According to GGA-PBEsol, Ta2WMo in F-43m has an average DOS within approximately ±0.2 eV of the Fermi level of 0.693 states/eV per atom, a ⟨vF⟩ of 6.898 10⁵ m/s, a Voigt–Reuss–Hill shear modulus of 81.49 GPa, a Young's modulus E in the Hill approximation of 221.0 GPa, an elastic stiffness constant C11 of 392.9 GPa and an elastic stiffness constant C12 of 187.0 GPa.
At the GGA-PBEsol level, Mg6Zn2N in P4/mmm shows an average DOS within approximately ±0.2 eV of the Fermi level of 0.287 states/eV per atom, a Voigt–Reuss–Hill shear modulus of 41.10 GPa, a Young's modulus E in the Hill approximation of 99.67 GPa, an elastic stiffness constant C11 of 102.0 GPa, an elastic stiffness constant C12 of 41.17 GPa and an elastic stiffness constant C13 of 36.84 GPa.